subsurface interstitial C under the stepped Rh(211) surface, 1.4 C atoms/nm², most stable site up to 2.15 Å deep / rev-vdW-DF2 / largest displacement of a host atom: 0.25 Å / strain energy of the host lattice: 0.64 eV
O in a subsurface interstitial site below the Si-terminated (011) face of RhSi in the MnP structure, axes b < a < c, weakest-bound atom of a 10.1 O atoms/nm² adlayer (8 per cell), rest left on the surface, most stable site 2.15–4.3 Å below the surface / rev-vdW-DF2 (remark: the layer reconstructs the surface, and other reconstructions may be lower; a whole plane shifted sideways, so it may depend on the slab's size) / largest displacement of a host atom (in the cell, from all its O atoms together): 2.12 Å / strain energy of the host lattice (in the cell, from all its O atoms together): 9.94 eV